{"compound": "Ta₇Se₂S", "space_group": "C2/m", "method": "r2SCAN+rVV10", "volumetric mass density [g cm⁻³]": 13.44, "signed distance to the hull of all other phases (positive above) [meV/atom]": 55, "energy of cohesion [eV per atom]": 7.18, "density of states at the Fermi energy [per eV per atom]": 0.45}